Compound, Symmetry, Theory, Remark, top zone-centre optical mode [cm-1]
PdNi₆Au₃Sn₂, No. 164, SevenNet-0 (machine-learned potential), without LO-TO splitting, 190